Computed values

Mg3Cd3Sn2O8 (space group Pmm2) (on the lattice of Mg3Cd3Zn2O8) was studied in r2SCAN meta-GGA, where its DOS within ~0.4 eV of E$_{F}$ equals 0.156 states/eV per atom.
W$_{2}$MoReS$_{8}$ (space group P$\bar{6}$m2) was studied in r²SCAN+D3(BJ), where its DOS within ~0.4 eV of E$_{F}$ equals 0.206 states/eV per atom, its spin polarization near the Fermi level equals 44.25 % and its largest local magnetic moment (spin contribution) equals 0.534 μB.
Within r2SCAN meta-GGA, LiCo$_{6}$P$_{4}$ (space group P$\bar{6}$m2) is found to have a DOS within ~0.4 eV of E$_{F}$ of 0.523 states/eV per atom.
Within GGA-PBE, CdCoO$_{3}$ (space group P4/mmm) (initially P4/mmm) is found to have a DOS within ~0.4 eV of E$_{F}$ of 0.564 states/eV per atom, a spin polarization near the Fermi level of -66.10 % and a largest local magnetic moment (spin contribution) of 1.692 μB.
Cu$_{2}$CdSnO$_{4}$ (space group P312) ((10$\bar{1}$0) in-plane biaxial strain of +3%) was studied in GGA-PBEsol, where its DOS within ~0.4 eV of E$_{F}$ equals 0.192 states/eV per atom and its mean in-plane stress σ$_{∥}$ (positive = tensile) equals 6.778 GPa.
Within revPBE, PbSi$_{2}$ (space group P3m1) (at the lattice parameters of SnSi$_{2}$) is found to have a DOS within ~0.4 eV of E$_{F}$ of 0.267 states/eV per atom.
Within WC, CuZn2O3 (space group C2) is found to have a DOS within ~0.4 eV of E$_{F}$ of 0.558 states/eV per atom and a largest local magnetic moment (spin contribution) of 0.001 μB.
Within r2SCAN meta-GGA, CoCu$_{4}$ (space group P$\bar{1}$) is found to have a DOS within ~0.4 eV of E$_{F}$ of 0.416 states/eV per atom and a largest local magnetic moment (spin contribution) of 1.845 μB.
CrMnZnAl$_{9}$ (space group P$\bar{6}$m2) was studied in GGA-PBE, where its DOS within ~0.4 eV of E$_{F}$ equals 0.516 states/eV per atom, its spin polarization near the Fermi level equals -29.47 % and its largest local magnetic moment (spin contribution) equals 1.587 μB.
Within r2SCAN meta-GGA, Hf2TaNbN4 (space group P3m1) (P3m1 order with 20% unlike pairs) is found to have a DOS within ~0.4 eV of E$_{F}$ of 0.232 states/eV per atom.
Within GGA-PBEsol, Pd$_{4}$Se$_{3}$S$_{5}$ (space group R3) ((10$\bar{1}$0) in-plane biaxial strain of +2%) (remark: doubtful: the average over energy may be far from the value at the Fermi level itself, and can even change the other way) is found to have a DOS within ~0.4 eV of E$_{F}$ of 0.573 states/eV per atom.
V2S3Te (space group Imm2) (on the lattice of Mo2S3Te) was studied in r²SCAN+rVV10, where its DOS within ~0.4 eV of E$_{F}$ equals 0.352 states/eV per atom, its spin polarization near the Fermi level equals -32.03 % and its largest local magnetic moment (spin contribution) equals 1.135 μB.
TaNbMo$_{2}$Co$_{8}$ (space group P3m1) was studied in r2SCAN meta-GGA, where its DOS within ~0.4 eV of E$_{F}$ equals 1.115 states/eV per atom, its spin polarization near the Fermi level equals -27.93 % and its largest local magnetic moment (spin contribution) equals 1.866 μB.
Within r²SCAN+D4, InB$_{2}$As$_{3}$ (space group P$\bar{6}$m2) is found to have a DOS within ~0.4 eV of E$_{F}$ of 0.278 states/eV per atom.
TaWMoP$_{3}$ (space group P$\bar{6}$m2) was studied in vdW-DF-cx, where its DOS within ~0.4 eV of E$_{F}$ equals 0.407 states/eV per atom.
Within r2SCAN meta-GGA, Ru$_{2}$Si (space group Pnma) ((100) in-plane biaxial strain of -1%) is found to have a DOS within ~0.4 eV of E$_{F}$ of 0.734 states/eV per atom, an E$_{strain}$ of 3.941 meV/atom and a mean in-plane stress σ$_{∥}$ (positive = tensile) of -4.861 GPa.